Computed values

formula; theory; valence band step from Sr3P2O8 to NbFeSb [eV]; conduction band step from Sr3P2O8 to NbFeSb [eV]
NbFeSb (110) on a Sr3P2O8 (01-12) substrate; r2SCAN+rVV10 with HSE06 band edges; 3.98; -2.30